{"compound": "CdGaSbSe", "space_group": "R3m", "system": "temperature: 300, grain: 50", "method": "r2SCAN+rVV10", "share of the lattice thermal conductivity in r2SCAN with dispersion forces at 300 K that is left in grains of 50 nm [%]": 39}